compound & space group & system & functional & remark & net unpaired spin inside the atomic Voronoi polyhedron [electrons] \\
\hline
o-hafnia & Pca2_1 & Al–Si defect pair (Al_{Hf}–Si_{Hf}), charge 0, spin 1/2, about C1 symmetry, nucleus: Si with 4 O at 1.64 to 1.67 Å, part of the defect, 2.82 Å from the atom with the most spin & PBEsol on HSE06 geometries & a lower, rearranged state exists; the electron may be partly the host's own & -0.002 \\
4H-SiC & P63mc & Ga on Si's site next to S on C's site, 4H polytype, charge 0, spin 1/2, on the hexagonal site of C and the hexagonal site of Si, about C1 symmetry, nucleus: C with 4 Si at 1.87 to 1.90 Å, 4.52 Å from the atom with the most spin & PBEsol on HSE06 geometries & may not be the lowest state of this charge; the cell is far too small for this state; sensitive to the k-mesh & 0.011 \\